Computed values

According to r2SCAN meta-GGA, orthorhombic BaPbLu4O8 in Amm2 (+1.5% (001) biaxial strain) has a maximum first-shell bond length around lead of 2.393 Å and a strain perpendicular to the (001) plane of -1.237 %. According to HSE06 hybrid DFT, tetragonal GeSe2 in P4_12_12 has a volume per atom of 28.4 A^3/atom. According to DFT (PBEsol), orthorhombic TiMoSiGe in Pmm2 has a density of states within about 0.2 eV of the Fermi energy of 0.476 states/eV per atom, a Voigt–Reuss–Hill shear modulus of 86.72 GPa, a Hill-averaged Young's modulus of 221.7 GPa, a Poisson's ratio (Voigt–Reuss–Hill average) of 0.278, a longitudinal wave velocity of the polycrystalline aggregate of 6.469 km s⁻¹ and a polycrystalline shear wave velocity of 3.586 km s⁻¹. At the DD-PBE0 level, brownmillerite Sr2In2O5 in Ima2 (+2.4% biaxial strain in the (100) plane, other dimensions held) shows a theoretical band gap of 2.99 eV. According to r2SCAN+D4+SOC, InAl3As4 in I-42m has a volume per atom of 23.9 A^3/atom. At the r2SCAN meta-GGA level, tetragonal BeHgSn2As4 in I-42m shows a lowest zone-center optical phonon frequency (negative if imaginary) of 46.21 cm^-1. According to r2SCAN+rVV10, hexagonal SnSTe in P6_3mc has a volume per atom of 27.2 A^3/atom. At the r2SCAN+D3(BJ) level, hexagonal TeAsI in P6_3mc (remark: without LO-TO splitting) shows a highest-frequency Γ mode without LO–TO splitting of 224 cm^-1.